Simulation summary

Q: What does PBEsol give for the band of the bend of OH bonded to Si (the highest in wavenumber of 3 such; one mode per cell) at the reacting site after the step O-Ru(C5H5)(CO)2* + H2O → O-Ru(OH)(CO)2* + CpH (earlier: RuCpEt(CO)2 binds at O-H and loses Et as C2H6) on SiO2(101) (α-cristobalite, 4.9 single silanols/nm²) (cell covering 1.6 square nanometres) (remark: such values missed their lab check in r2SCAN+rVV10; the product may have lower forms)?
A: The harmonic frequency ω is 1258 cm^-1.

Task: estimate the LAK on r2SCAN geometries result for SiGe:Zn (F-43m, N_Zn = 7.3×10²⁰ cm⁻³, 3.12% of Si sites) (neutral dopants arranged periodically in an ordered alloy, fixed undoped r2SCAN cell, without spin-orbit interaction) (remark: the same calculation in HSE06 missed its lab check).
Answer: rigid-band optical mass of the undoped host at the same hole density 0.363 m_e and unscreened plasma energy Ep for an equal density of holes in the frozen band structure of the undoped crystal 2.36 eV

Task: estimate the r2SCAN+rVV10//rev-vdW-DF2 result for the reaction SiH2I2* → SiHI2* + H* on Ni-terminated δ-Ni2Si(100) (axes b < a < c) precovered with 5.7 CO per nm² (1.05 nm² of surface per periodic cell) (remark: not checked against measurements; the layer rearranges into a higher form than its reference, and a lower one may exist; it may split as it lands).
Answer: ΔE of reaction with adsorbates at infinite separation -0.39 eV

Q: What does harmonic transition-state theory on optB88-vdW//rev-vdW-DF2 give for the reaction Si2H6* → 2 SiH3* on Ir(111) precovered with 2.5 Me-amd per nm² (1.61 nm² cell, Me-amd: N,N'-dimethylacetamidinate) (remark: the same calculation in rev-vdW-DF2 missed its lab check on clean surfaces' barriers; a bond is so stretched that an adsorbate may be little more than its pieces; the path may rise further; only an estimate, as no saddle converged)?
A: The log10 of the reverse rate constant in s⁻¹ at 300 °C, per site at unit coverages is -21.4.

Q: What does PBEsol + harmonic transition-state theory on rescaled r2SCAN geometries and vibrations give for Cl migration by the interstitial mechanism in V (space group Im-3m) (under 1 bar each of HCl and H2, as if the solution stayed dilute and no compound formed) (remark: not checked against measurements; run without spin, though r2SCAN would give the crystal moments)?
A: The common logarithm of the permeability coefficient in atoms per metre per second at 100 °C is -15.0, the common logarithm of the permeability coefficient in atoms per metre per second at 400 °C is -0.7 and the common logarithm of the permeability coefficient in atoms per metre per second at 800 °C is 6.0.

Q: What does optB86b-vdW give for a parallel-oriented BN bilayer during a lateral shift of its top layer from Ab Bc to Ab Ca stacking (P = 8 GPa along the layer normal, ABC notation starting at the bottom, uppercase for anion sites) (remark: not checked against measurements)?
A: The τ_max for interlayer sliding is 856 MPa.

Task: estimate the harmonic transition-state theory on r2SCAN+rVV10//rev-vdW-DF2 result for CH3CH(CH3)OH* dissociation to CH3C(CH3)OH* and H* on Rh(111) with 1.9 preadsorbed methylcyclopentadienyl groups per nm² (1.57 nm² of surface per periodic cell) (remark: the same calculation in rev-vdW-DF2 missed its lab check on clean surfaces' barriers; any barrier to entering the layer is left out; the slab's lower magnetic state isn't used; may be too fast, as any rise to the separated fragments isn't counted).
Answer: log10(reaction probability per collision from the gas) at 300 °C, site blocking by the layer ignored -2.0

Task: estimate the r²SCAN result for Ga-doped MgZnO2 (Pmc2₁), 12.5% Ga_Zn, 2.6×10²¹ cm⁻³ (ordered alloy, periodic dopants in charge state q = 0, undoped lattice parameters from r2SCAN) (remark: the same calculation in HSE06 missed its lab check).
Answer: relative change in optical effective mass due to spin-orbit coupling for the undoped host with rigid bands at the same electron density 0.0 %

Task: estimate the HSE06 ΔSCF on r2SCAN geometries result for an O atom (neighbours Ga at 1.94 Å (which has 5 O), In at 2.07 Å (6 O), In at 2.16 Å (6 O); 3.02 Å from the defect) at interstitial H (charge -1; as H on metal; nearest metals In at 1.8 Å, Ga at 1.9 Å, In at 2.5 Å, Zn at 2.6 Å and In at 3.2 Å) in amorphous In-Ga-Zn oxide (In:Ga:Zn = 2:3:1) (remark: not checked against measurements; a learned potential made the glass; usually not the lowest form at this charge; without the cell's charged background, about 0.2 eV higher per unit of positive charge).
Answer: O 1s core-level shift (CLS) from the mean O binding energy in the pristine film -0.76 eV

Q: What does PBEsol on rescaled r2SCAN geometries give for an additional He atom in a-Ti42Si8N50 (mean over sampled cells, zero-point vibrations neglected) (remark: not checked against measurements; a cell of the glass isn't fully settled; the settled glass's own saddles weren't calculated, which makes the barrier unsure; a most stable site has a host atom moved to another place, and a lower one may have been missed; for H in metallic glasses such barriers are mostly above the measured ones; a learned potential made the glass)?
A: The Ea for diffusion is 2.03 eV.

Task: estimate the harmonic transition-state theory on r2SCAN+rVV10//rev-vdW-DF2 result for the reaction chd* → cyclo[CH2CHCHCHCHCH]* + H* on Mo(110) precovered with 1.8 CH2CHCHCH2 per nm² (1.12 nm² cell, chd: 1,3-cyclohexadiene) (remark: the same calculation in rev-vdW-DF2 missed its lab check on clean surfaces' barriers; the layer has a lower arrangement that the search missed; may be too fast, as any rise to the separated fragments isn't counted).
Answer: log10(k1/s⁻¹), forward step, T = 200 °C 11.9, log10(k1/s⁻¹), forward step, T = 300 °C 12.2 and log10(k1/s⁻¹), forward step, T = 400 °C 12.3

Task: estimate the r2SCAN+rVV10 result for the reaction H* + H* → H2(g) (recombinative desorption) at two top atoms that face each other across a trough (Al-H and N-H) on otherwise uncovered (10-10) surface of AlN (cell cross-section 1.23 nm² parallel to the surface).
Answer: d(H–H) at the TS (bond formed) 0.84 Å, d(Al–H) at the TS (bond cleaved) 1.90 Å, d(N–H) at the TS (bond cleaved) 1.73 Å and lower bound on ν‡ (imaginary mode, absolute value) 301 cm^-1

Task: estimate the r2SCAN+rVV10 result for an isolated Ir adatom on Pt(100) (remark: this method missed its lab check on barriers; functionals disagree on its spin).
Answer: surface migration energy by the hopping mechanism, easiest direction 1.440 eV and E_exch, barrier for swapping with a top-layer atom 0.187 eV

Q: What does LAK on r2SCAN geometries give for an O atom (of a hydroxyl; neighbours Ga at 1.99 Å (which has 5 O), Ga at 1.99 Å (4 O), Ga at 2.03 Å (5 O); H at 0.998 Å; 1.0 Å from the defect) at an O vacancy with two H 4.2 and 7.2 Å away (charge +2; as one H on metal and a hydroxyl; the missing O was bonded to 3 Ga; the metals nearest to the vacant site are Ga at 1.9 Å, Ga at 2.2 Å, Ga at 2.3 Å, Ga at 3.0 Å and Ga at 3.0 Å) in indium gallium oxide (amorphous, 1 In per 5 Ga) (remark: such values missed their lab check; a learned potential made the glass)?
A: The ¹⁷O NMR quadrupolar coupling parameter C_Q is -4.41 MHz and the η (EFG) is 0.47.

Task: estimate the HSE06 result for Cr_{Sn} in rutile tin dioxide (most stable geometry for each charge state) (remark: not checked against measurements).
Answer: relaxation volume in charge state 0 -8.4 Å3

Q: What does HSE06 give for the (Zn_{Al}–Ge_{Al}) defect complex in alpha-alumina (space group R-3c, no. 167) (charge -1, spin 1/2, about C3 symmetry, nucleus: Zn with 6 O at 1.93 to 2.22 Å, part of the defect, 2.8 Å from the atom with the most spin) (remark: this charge is never the stable one; the isotropic part lacks core polarization)?
A: The zinc-67 hyperfine interaction along the principal axis of weakest coupling is -0.95 MHz, the intermediate-magnitude principal value of the ⁶⁷Zn hyperfine tensor is -1.23 MHz and the largest-magnitude principal value of the ⁶⁷Zn hyperfine tensor is -1.23 MHz.

Task: estimate the r2SCAN+rVV10 result for antipolar orthorhombic (Pbca) ZrO2 with Tm on 18.8% of the cation sites and compensating vacancies on 4.69% of the O sites (stress-free, one quasi-random Zr26Tm6O61 cell) (remark: not checked against measurements; the polar phase is strongly distorted; a more distorted form of the stress-free antipolar phase is lower).
Answer: relative energy with respect to the ferroelectric Pca2_1 phase 2.9 meV per formula unit

Q: What does r2SCAN+rVV10 give for one N2 molecule in amorphous Sc2O3 network (energetically preferred site in one glass model, centered 1.81 Å from the nearest atom of the unperturbed network, closest approach N–Sc at 2.25 Å) (remark: not checked against measurements; a learned potential made the glass; bonds of the glass change; for the intact gas, which may also react with the glass)?
A: The energy of solution from the gas phase (negative if energetically favourable) is 2.12 eV and the ZPE correction to the solution energy is 0.09 eV.

Q: What does rev-vdW-DF2 give for the band of the torsion of OH bonded to Hf (mixed with the motion of the slab's own bonds; one mode per cell) at the reacting site before the step O-H* + TiCl4 → O-TiCl3* + HCl on hydroxylated monoclinic HfO2(-111) with terminal and bridging OH densities of 2.3 and 2.3 nm⁻² respectively (cell covering 1.3 square nanometres) (remark: not checked against measurements; less sure, as it couples to atoms that were held)?
A: The surface-normal component of the infrared intensity per cell is 17 km/mol.

Q: What does rev-vdW-DF2 give for Co(tmeda)Cl2 adsorbed on Co/Si-terminated CoSi(100) precovered with 6.4 Cl per nm² (1.56 nm² cell, tmeda: tetramethylethylenediamine) (remark: this method missed its lab check on clean surfaces; it binds differently on the clean surface)?
A: The change in adsorption energy relative to the clean surface (positive = weaker binding) is 2.47 eV.

Q: What does r2SCAN+rVV10 give for the Pd(110)/w-Al0.67Sc0.33N(0001)/Pd(110) capacitor in short circuit (thickness 8 cation planes, ordered alloy with the minority cation in zigzag chains, fcc Pd at the film's in-plane lattice, abrupt-interface single-domain model, at the interface carrying the positive bound charge (P pointing toward it)) (remark: not checked against measurements; the electrode is strained by up to 5.6%; an electrode reconstructed)?
A: The areal density of N(film)–Pd(electrode) contacts is 3.6 per nm², the shortest N(film)–Pd(electrode) distance is 2.33 Å, the mean separation of film N and electrode Pd atoms in contact across the interface is 2.37 Å, the areal density of Al(film)–Pd(electrode) contacts is 16.9 per nm², the shortest Al(film)–Pd(electrode) distance is 2.49 Å and the mean separation of film Al and electrode Pd atoms in contact across the interface is 2.66 Å.

Q: What does binary-encounter-Bethe (BEB) theory on Hartree-Fock orbitals with an ωB97M-V threshold give for gaseous BHI2 (name: diiodoborane) (remark: this method missed its lab check)?
A: The total electron-impact ionization cross section at the peak is 12.5 Å².

Q: What does HSE06 ΔSCF on r2SCAN+rVV10 geometries give for an F atom (bonded to Mo, and to Zn of the surface) of intact adsorbed MoF6 on hydroxylated wurtzite ZnO(0001), with 5.6 bridging OH per nm² (coverage 0.92 per nm²) (remark: its lab check passed, but had no case like this; the slab has an unscreened polarization field; partly dissociated, with a bond stretched by over 18%; the slab's own field lowers the top's lines by roughly 0.2 eV against the substrate's; a bond of the surface opens)?
A: The F 1s binding energy (referenced to the vacuum level of the adsorbate-free surface, calibrated to one measured line) is 687.12 eV.

Q: What does PBEsol on r2SCAN geometries give for one impact of a neutral 15 eV Ar atom on initially bare Si(100), with buckled dimers (p(2×2)), after adding 10.2 Cl per nm² (incident along the normal, on a line that passes 1.55 Å from Cl 0.7 Å below the top and 1.81 Å from Cl 1.9 Å below the top, slab at 0 K, at the moment of the greatest force on the projectile) (remark: not checked against measurements; one trajectory, not a mean)?
A: The P.E. w.r.t. the resting slab and a non-interacting projectile is 3.49 eV.

Q: What does RPBE//rev-vdW-DF2 give for Al(CH3)2Cl(ads) on (Al,Ir)-terminated IrAl(110) with F preadsorbed at 9.8 nm⁻² (1.02 nm² of surface per periodic cell) (remark: the same calculation in rev-vdW-DF2 missed its lab check on clean surfaces; the surface itself rearranges; the layer rearranges into a higher form than its reference, and a lower one may exist; an adsorbed state may be short-lived; it may split as it lands; the layer has a lower arrangement that the search missed; the search may have missed a lower arrangement of the layer; may include a further rebuilding of the surface)?
A: The adsorption energy E_ads (negative = bound) is -1.01 eV and the change in adsorption energy relative to the clean surface (positive = weaker binding) is -0.14 eV.

Task: estimate the LAK on r2SCAN geometries result for an O atom (bonded to 5 Zn; to 4 Zn without the defect; 3.60 Å from the defect) at interstitial H (charge -1; as a hydroxyl; nearest metals Zn at 2.5 Å, Zn at 2.5 Å, Zn at 2.5 Å, Zn at 2.6 Å and Zn at 3.1 Å) in amorphous In-Zn oxide (In:Zn = 1:5) (remark: such values missed their lab check; a learned potential made the glass; it may ionize in a larger cell; metals trap two of the electrons, and in HSE06 such forms are almost never as stable as charge +1).
Answer: ¹⁷O NMR quadrupolar coupling parameter C_Q 2.49 MHz

Q: What does ωB97M-V/C-PCM//B3LYP-D4 give for the acidic hydrolysis of Si(OH)3-OH at the Si-O bond by H3O⁺ in aqueous solution (6 additional explicit water molecules, 1 M etchant, associative mechanism) (remark: this method missed its lab check; probably too high, as the hydronium must stay beside the bond)?
A: The effective activation Gibbs energy at 25 °C (maximum rise above the lowest preceding minimum, reactants included) is 62.9 kJ/mol and the log10(k_Eyring/s⁻¹) per bond at 25 °C with 1 mol/L etchant is 1.8.

Q: What does rev-vdW-DF2 give for an ordered monolayer of the carboxylic acid C19H38O2 (R-COOH → RCOO* + ½ H2, R = octadecyl) on bare Co(0001) surface (4.76 molecules/nm², 1 per cell) (remark: not checked against measurements; uncertain by about 0.2 μB)?
A: The coating-induced spin moment change of the ferromagnetic slab is -0.1 μB per molecule.

Task: estimate the r2SCAN on HSE06 geometries result for Au on Ge's site in rutile GeO2 (space group P42/mnm) (charge 0, spin 1/2, about C2h symmetry).
Answer: summed spin population Σρ(Au) 0.43 electrons, summed spin population Σρ(Ge) 0.01 electrons and summed spin population Σρ(O) 0.56 electrons

Q: What does TASK on r2SCAN geometries give for Nb-doped MgZnO2 (Pmc2₁), 6.25% Nb_Zn, 1.3×10²¹ cm⁻³ (neutral dopants arranged periodically in an ordered alloy, fixed undoped r2SCAN cell, without spin-orbit interaction) (remark: not checked against measurements)?
A: The EF relative to the CB edge is 0.957 eV.

Task: estimate the HSE06-D3(BJ)//r2SCAN+rVV10 result for the reaction Ge2H6(g) → GeH3* + GeH3* (dissociative adsorption) at the two atoms of one dimer (bare Si and bare Si) on strained Si0.25Ge0.75(001)-(2×1):H, lattice-matched in plane to Si (−3.0%), with the reaction site excluded from the H coverage (cell cross-section 2.36 nm² parallel to the surface) (remark: r2SCAN+rVV10 missed its lab check on barriers; a lower path may exist; one random arrangement of the alloy).
Answer: ΔE‡ (from the adsorbed state) 0.55 eV, saddle-point energy relative to the separated reactants -0.21 eV, reverse barrier 2.65 eV and overall energy barrier (largest rise from any state to a later one) 0.55 eV

Q: What does r2SCAN with HSE06 band edges give for P_{Ga} in luzonite Ga0.75Al0.25As (space group P-43m, no. 215) (atomically ordered alloy) (remark: such peaks were too low in GaN)?
A: The luminescence band maximum for radiative capture of a hole by the defect with charge 0 is 0.86 eV.